{"formula": "LaPO4", "sg": "P21/c", "measured": "shear modulus = 52 GPa (monazite), Young's modulus = 133 GPa (monazite), Poisson's ratio = 0.28 (monazite)", "xc": "r2SCANh", "effective isotropic shear modulus μ [GPa]": 54.9, "orientation-averaged Young's modulus [GPa]": 143, "isotropic Poisson ratio ν": 0.299, "elastic constant C11 [GPa]": 257, "elastic constant C12 [GPa]": 74.8, "elastic constant C13 [GPa]": 71.8}